{"compound": "clean Ge(100)-p(2×2) with buckled dimers", "system": "surface Ge atom (bonded to 3 Ge, and to F of the adsorbate; 0.4 Å below the adsorbate-free surface's top heavy atom) beside reacted SF4 (split into F2S (on Ge) and 2 × F (on Ge)), coverage 0.78 per nm²", "method": "r²SCAN+rVV10", "remark": "other products may be lower", "min. Ge-Ge bond distance [Å]": 2.48, "Ge-Ge bond length (max) [Å]": 2.58, "germanium–fluorine bond distance to the adsorbate [Å]": 1.77}